First-principles data

Ca6As2ICl2Br3 in Pmm2, orthorhombic was studied in PBEsol, where its formation energy referenced to the P-4m2 phases of Ca6As2Cl3Br3 and Ca6As2I3Br3 equals 6.173 meV atom⁻¹.
A neutral O vacancy (site 2 of 4) in NbTi3O8 in P2/m (24-atom cell) was studied in GFN1-xTB (tight binding), where its average DOS within approximately ±0.4 eV of the Fermi level equals 0.548 states/eV per atom.
Within PBEsol, a (110)-oriented film of MnTe (approx. thickness 10 Å, Cd instead of the outermost Mn) is found to have an average nearest-neighbour interatomic distance of 2.765 Å, a thickness d from the bottommost to the topmost atom of 8.496 Å and a distance from a substituted site to the nearest host atom in the film of 2.800 Å.
rock-salt MgSe(0 0 1) surface in Fm-3m, cubic (13.6 Å slab) was studied in LDA (remark: doubtful: it includes the strain energy of another functional's geometry), where its surface energy equals 0.50 J/m^2.
Within PBE, W2MoSi6(1 0 0) surface in C2/m, monoclinic (7.9 Å slab) is found to have an E_vac − EF of 4.49 eV.
Within PBE, PtPd2NiSi3Ge in Pm (remark: doubtful: it includes the strain energy of another functional's geometry) is found to have a formation energy referenced to the Pm phases of PtPd2NiGe4 and PtPd2NiSi4 of -0.058 meV atom⁻¹.
Within HSE06, Cu at the Mg position (next to 2 As and 3 Br) in Mg4AsBr3Cl2 in P-62m, hexagonal (Cu doping level: 25%) is found to have a calculated E_LUMO − E_HOMO of 0.000 eV.
Within PBEsol, a neutral As-on-Ga antisite in GaAlAs2 in P2/m (32-atom cell) is found to have a mean radial shift ⟨Δr⟩ of the defect's first neighbours (negative if inward) of 0.098 Å and a maximum change in position of a host atom of 0.207 Å.
The (111) surface of vacancy-ordered double perovskite Cs2SnCl6 in Fm-3m (6.2 Å film) was studied in LDA, where its electron affinity χ equals 4.40 eV.
MgCd2O3(11-20) surface in P3m1, trigonal (8.7 Å slab) was studied in PBE, where its surface energy equals 0.74 J/m^2.
Within PBEsol, S at the N position in sinoite (Si2N2O) (site fraction 1/12) is found to have a calculated largest gap near EF of 2.737 eV and a calculated E_LUMO − E_HOMO of 0.845 eV.
Within PBEsol, Sb at the Ge position in ZnGeN2 in R3m, rhombohedral (site fraction 1/7) (remark: doubtful: the moment doesn't fit the electron count, so bands are partly filled on this k-mesh) is found to have a net μ_spin per cell of 0.778 Bohr magnetons and a max. atomic spin moment ms of 0.120 Bohr magnetons.
MnZnBr4 in P2/m, monoclinic was studied in rev-vdW-DF2, where its cell volume per atom equals 25.8 Å^3/atom.
IrNiGeSi(0 1 0) surface in Pmc21, orthorhombic (11.8 Å slab) was studied in PBEsol, where its average nearest-neighbour interatomic distance equals 2.335 Å, its separation of the film's two opposite outermost atomic planes equals 10.68 Å and its shortest interatomic distance equals 2.281 Å.
Within PBEsol, KCdSb in P4/nmm, tetragonal is found to have a cell volume per atom of 31.2 Å^3/atom.
Within RPBE, PbSnTe2(1 1 0) surface in P4/mmm, tetragonal (9.7 Å slab) is found to have an electron affinity χ of 3.69 eV.
The (0001) surface of SnO2 in P3121 (6.3 Å film) was studied in PBEsol, where its average nearest-neighbour interatomic distance equals 1.979 Å, its separation of the film's two opposite outermost atomic planes equals 3.184 Å and its shortest interatomic distance equals 1.930 Å.
Within PBEsol, the (101) surface of Ti2Ag in I4/mmm (11.4 Å film) is found to have an average DOS within approximately ±0.2 eV of the Fermi level of 1.116 states/eV per atom.
Within PBEsol, Ta2NbCN2 in P3m1 is found to have an average DOS within approximately ±0.4 eV of the Fermi level of 0.385 states/eV per atom.
Within LDA, C38-type MnAlGe(1 0 0) surface (3.8 Å slab) (remark: doubtful: it includes the strain energy of another functional's geometry) is found to have a surface energy of 1.73 J/m^2.
Within revPBE, the (11-20) surface of Zn2STe in P3m1 (6.1 Å film) is found to have an ionisation energy of 5.48 eV.
MoPt2-type VNi2(0 0 1) surface (11.4 Å slab) was studied in LDA, where its E_vac − EF equals 4.71 eV.
Within HSE06@PBE, the (11-20) surface of BaNa2S2 in P-3m1 (13.6 Å film) is found to have an electron affinity χ of 1.70 eV.
Within LDA, a neutral missing W atom in ordered Mo0.5W0.5Se2 in P-6m2, hexagonal (24-atom simulation cell) (remark: doubtful: the moment doesn't fit the electron count, so bands are partly filled on this k-mesh) is found to have a calculated E_LUMO − E_HOMO of 0.000 eV.